calcium copper antimonide (CaCuSb) (space group P6_3/mmc, #194) | DFT-HSE06 | E_f: -0.81 eV per atom
barium lead hafnium oxide (BaPbHf2O6) (space group Imm2, #44) | HSE06+BSE | index of refraction n at a wavelength of 589 nm accounting for electron-hole attraction: 2.388
Ca-La-Pt compound CaLaPt4 (space group F-43m, #216) | MS-B86bl | DOS within ~0.2 eV of EF: 0.727 states/eV per atom
platinum (space group Fm-3m, #225), +0.75% (111) biaxial strain | MGGAC | basal-plane resistivity scaling figure of merit (ρ0λ): 4.195 10⁻¹⁶ Ω m² | out-of-plane (c-axis) ρλ product: 3.559 10⁻¹⁶ Ω m²
thallium potassium mercury telluride (TlKHgTe) (space group F-43m, #216) | DFT-r2SCAN (remark: without LO-TO splitting) | highest phonon wavenumber at q = 0 (without LO–TO splitting): 115 cm^-1
Ca2Nb2O7 (space group C2/m) | DFT-PBEsol (remark: without LO-TO splitting) | highest phonon wavenumber at q = 0 (without LO–TO splitting): 868 cm^-1
Mg-Pt-Rh-Cu compound Mg2PtRhCu4 (space group I4/mmm, #139) | DFT (LDA) (remark: doubtful: it includes the strain energy of another functional's geometry) | excess enthalpy over a mechanical mixture of P4/mmm MgRhCu2 and P4/mmm MgPtCu2: -0.957 meV per atom
Ag-Au-Sn compound Ag4AuSn (space group C2, #5), ε_[001] = -1.2%, uniaxial | DFT-PBEsol | cell volume per atom: 17.5 Å³ per atom